DFT results

Within DFT (r2SCAN), Zr2VMn3 [P63/mmc] (remark: the magnetic order is undecided) is found to have a total magnetic moment per atom of 0.67 Bohr magnetons per atom. K2ReCl2F4 [Pnma] was studied in DFT (r2SCAN), where its total magnetic moment per atom equals 0.00 Bohr magnetons per atom. Within r²SCAN+rVV10, Y2PtSe4 [C2/m] is found to have a total magnetic moment per atom of 0.00 Bohr magnetons per atom. Within r²SCAN+rVV10, zinc-blende beryllium monoxide is found to have a total magnetic moment per atom of 0.00 Bohr magnetons per atom.